formula  symmetry  case  functional  remark  valence band maximum below the vacuum level [eV]
Li2TiTeO6  P2/c  (110) surface  r2SCAN  -  7.2
LuWN2  P-1  (10-1) surface  r²SCAN+rVV10  -  2.5
Cd2B2O5  P-1  (10-2) surface  r2SCAN  -  6.2
CdAlBiTe  Pmn21  (010) surface  r²SCAN+rVV10  -  4.8
cubic Ga4GeS4(111) surface  Pa-3  -  r2SCAN  -  6.0
tetragonal Cu2InBSe4(102) surface  I-42m  -  r2SCAN  -  5.2
orthorhombic In2AlP3(010) surface  Imm2  -  r2SCAN  -  5.5
monoclinic Ga2As2Te5(001) surface  C2/m  -  r²SCAN+rVV10  -  4.6
monoclinic TlSeS(001) surface  C2  -  r²SCAN+rVV10  -  4.5
rhombohedral HgCdTeSe(11-20) surface  R3m  -  r²SCAN+rVV10  -  5.3
triclinic (C4H4N2)(C2I2)  P-1  (1-10) face  r²SCAN+rVV10  -  5.7
NaTl2MoF6  Fm-3m  (110) surface  r²SCAN+U  -  5.7
antifluorite potassium monoxide(111) surface  -  -  r²SCAN+rVV10  -  2.1
Sm3GaO6  Cmc21  (110) surface  r2SCAN  4f levels left out  5.3
rhombohedral LiIrF6(01-12) surface  R-3  -  r2SCAN  -  7.7
monoclinic PbZrO4(010) surface  P2/c  -  r2SCAN  -  7.2